First-principles data

| compound | functional | R(Se-O_LG) in the reactant, LG = leaving group [Å] | total Wiberg-Mayer bond order to the dissociating ligand | inverse compliance constant of the breaking bond [N/m] | sum of Bader atomic charges over the leaving ligand in the reactant [e] | bond snapping energy (electronic, unrelaxed fragments) [kJ/mol] |
|---|---|---|---|---|---|---|
| gas-phase reaction SeCl(OEt) → SeCl + OEt | PBE0-D3(BJ) | 1.761 | 0.93 | 379 | -0.44 | 255 |